DFT results

tetragonal Zr₃Rh₂Cu [P4/mmm, No. 123] by r2SCAN → wavelength of the dip in R(λ) 440 nm, dip reflectance 30 %